Calculated properties

1. NH$_{2}$NH on Cp-precovered Mo(110) (1.7 Cp/nm²), lateral cell area: 1.75 nm²: rev-vdW-DF2 (remark: this method missed its lab check on clean surfaces; the clean surface's cell may differ in width) change in adsorption energy from the clean surface (positive if weaker) 0.24 eV
2. CH$_{3}$CH$_{2}$OH on Cp-precovered Ru(0001) (1.9 Cp/nm²), lateral cell area: 1.59 nm²: optB88-vdW//rev-vdW-DF2 (remark: the same calculation in rev-vdW-DF2 missed its lab check on clean surfaces; the clean surface's cell may differ in width) change in adsorption energy from the clean surface (positive if weaker) 0.13 eV